* MgRuSi₄ (space group #69): r2SCAN mean density of states in a window of roughly ±0.4 eV centred on E_F 0.143 states/eV per atom
* TaPd₃ (space group #11), Ni_Pd defect (site 4 of 4), 1 in 24: PBEsol mean density of states in a window of roughly ±0.4 eV centred on E_F 0.435 states/eV per atom